DFT (PBEsol) predicts that tetragonal TiMnCo₄Si₂ (P4/nmm, No. 129) has a V/N of 11 Å³/atom.